DFT (r2SCAN) run on EuOs2P2 (space group I4/mmm) finished: calculated band-gap energy = 0.00 eV